Computed values

According to RPBE on r2SCAN geometries, Sn dissolved in NiSi2 in Fm-3m, No. 225 (rich limits from the elemental reference phases or the onset of spontaneous vacancy formation, neglecting secondary compound phases) (remark: not checked against measurements) has an equilibrium activation energy of diffusion as an interstitial, from its most stable site (Ni-rich) of 5.73 eV and an equilibrium activation energy of diffusion as an interstitial, from its most stable site (Si-rich) of 5.26 eV.
According to r2SCAN meta-GGA, Cr dissolved in W in Pm-3n, No. 223 (remark: this method missed its lab check) has an equilibrium activation energy of diffusion as an interstitial, from its most stable site of 6.32 eV.